Computed values

## the reaction BH2I* → BH2* + I* on Cu(111)
harmonic transition-state theory on RPBE//rev-vdW-DF2 results
remark: no saddle, as the path falls straight to the products; a reactant or product has no intact minimum
log10 of the reverse rate constant in s⁻¹ at 300 °C, per site at unit coverages: 8.2

## amorphous SiO$_2$ with 4.1 OH/nm², band of the symmetric Si-O stretch of OH bonded to Si (mixed with the Si-O stretch of OH bonded to Si; motion of the slab's own bonds; one mode per cell), cell area 1.5 nm²
rev-vdW-DF2 results
remark: one small patch, and a learned potential made the glass
average length of the stretching bonds: 1.634 Å

## InGaZnO$_4$ quenched into the amorphous state at 270 K ps⁻¹, O atom (bonded to 1 In, 1 Ga and 2 Zn; 2.87 Å from the defect) at an O vacancy holding one H (charge -1; as H on metal; the missing O was bonded to 1 In, 1 Ga and 2 Zn; nearest metals Ga at 1.9 Å, Zn at 2.1 Å, In at 2.3 Å, Ga at 2.4 Å and Zn at 2.5 Å)
LAK on r2SCAN geometries results
remark: such values missed their lab check; a learned potential made the glass; metals trap two of the electrons, and in HSE06 such forms are almost never as stable as charge +1
¹⁷O C_Q: -3.15 MHz

## RuF$_2$* + H* -> RuF* + HF* on Ru (0001)
r2SCAN+rVV10//rev-vdW-DF2 results
remark: this method puts whole depositions too far uphill
Δ$_r$E for separately adsorbed species: 0.53 eV

## elementary step Al(CH$_3$)$_2$BrCl* + * → Al(CH$_3$)$_2$Br* + Cl* on Al$_3$Ti(110) with Al termination
harmonic transition-state theory on rev-vdW-DF2 results
remark: this method missed its lab check on barriers; the path may rise further; only an estimate, as no saddle converged; further bonds break past the saddle
lg(k$_{fwd}$/s⁻¹) at 200 °C: 6.7
lg(k$_{fwd}$/s⁻¹) at 300 °C: 7.7
lg(k$_{fwd}$/s⁻¹) at 400 °C: 8.5

## SiO2 on Si(001) (model 2), O atom (bonded to 2 Si at 1.64 to 1.65 Å with an angle of 163°; 3.8 Å from the defect's centre; 2.4 Å into the amorphous SiO2 from the interface) at interstitial H (charge +1; 5.4 Å into the amorphous SiO2 from the interface) in a stack
PBEsol ΔSCF on HSE06 geometries results
remark: atoms' shifts narrowly missed their lab check; one small model of the interface
O 1s binding energy shift relative to the average inside the defect-free amorphous SiO$_2$: 0.70 eV
oxygen 1s chemical shift excluding final-state screening, referred to the average photoemission line inside the amorphous SiO$_2$ film without the defect: 1.05 eV
O 1s final-state shift, referenced to the mean peak position in the interior of the pristine amorphous SiO$_2$: -0.35 eV

## gaseous SiH3F, 10 Pa in N$_2$ carrier gas at 100 Pa
unimolecular rate theory on PBE0-D3(BJ) results
remark: the same calculation in ωB97M-V missed its lab check on main-group rates
log10(total rate constant/s⁻¹) for single-step unimolecular thermal decomposition at 100 °C: -24.1
log10(total rate constant/s⁻¹) for single-step unimolecular thermal decomposition at 200 °C: -16.4
log10(total rate constant/s⁻¹) for single-step unimolecular thermal decomposition at 300 °C: -11.4
log10(total rate constant/s⁻¹) for single-step unimolecular thermal decomposition at 400 °C: -7.9
temperature for a total one-step unimolecular decomposition rate of 0.01 s⁻¹: 700 °C

## amorphous HfO$_2$ with 6.7 OH/nm², reaction Hf(NMe2)4 → HfC8H24N4(H)* (in which the surface's O-H bond parts, with what it took from the surface in brackets; Hf(NMe2)4 = tetrakis(dimethylamido)hafnium) at a full inhibitor layer of pyrrole (bound by pyrrole + OH* → C4H4N* + H2O; 3.3 per nm²), 1.19 nm² supercell
rev-vdW-DF2//r2SCAN+rVV10 results
remark: not checked against measurements; from a constrained structure, not a true saddle; one patch of a glass that a learned potential made; the top may be a constrained point on the way into the layer
E$_{TS}$ − E(separated reactants): -0.46 eV
inhibitor-induced shift in transition-state energy (inhibited minus uninhibited surface, each at its best site): 1.42 eV

## amorphous In-Ga-Zn oxide (In:Ga:Zn = 3:1:1), O atom (neighbours Ga at 1.87 Å (which has 4 O), In at 2.20 Å (5 O), In at 2.26 Å (3 O), In at 2.43 Å (6 O); 3.08 Å from the defect) at an O vacancy (charge 0; the missing O was bonded to 2 In and 1 Zn; nearest metals In at 1.3 Å, In at 2.2 Å, Zn at 2.8 Å, Ga at 3.2 Å and In at 3.5 Å), 1 eV broadening, energy scale calibrated to ZnO's measured peak
r2SCAN with half a core hole results
remark: such values missed their lab check; a learned potential made the glass; includes a lasting rearrangement of the glass
rising-edge energy at 0.25 Mb in the O K-edge absorption spectrum: 531.63 eV
normalized first moment of the O K-edge XAS spectrum over 528–548 eV: 538.11 eV
1st peak energy in O K-XANES (of 3 peaks): 534.2 eV
O K-edge photoabsorption peak location (no. 2 of 3): 536.3 eV
photon energy at the 3rd of 3 O K-edge absorption maxima: 542.2 eV

## zinc-blende BN, substitutional In impurity at the B site (In$_{\mathrm{B}}$)
HSE06 results
remark: this charge state isn't settled
nearest-neighbour In–N distance, charge state 0: 1.90 Å
displacement of In from the lattice site in charge state 0: 0.01 Å

## first transition state in the aqueous cleavage of the Si-Si bond of Si(SiH3)F2-SiH3 (a cluster model of silicon) by water (helped by H3PO4), 3 further explicit waters, etchant at 1 mol/L, associative path; at this point: Si-O forms and H transfer
ωB97M-V/SMD//B3LYP-D4 results
Si(central)–Si(leaving) Wiberg index: 0.94
IAO-derived charge of the silicon center: 1.12 e
IAO charge on the leaving Si: 0.35 e
bond order (Wiberg) of the nascent Si–O bond: 0.31

## amorphous oxide of In and Zn in the atomic ratio 1:3, H atom (neighbours Zn at 1.74 Å (which has 4 O), Zn at 1.76 Å (4 O); nearest O at 2.41 and 2.43 Å) with the most spin in its sphere at interstitial H (charge 0; as H on metal; nearest metals Zn at 1.7 Å, Zn at 1.8 Å, Zn at 2.5 Å, Zn at 2.8 Å and Zn at 2.8 Å)
LAK on r2SCAN geometries results
remark: a learned potential made the glass; the structure isn't a minimum in HSE06; this form is never the stable one in HSE06
local s spin magnetization inside the PAW sphere: 0.172 electrons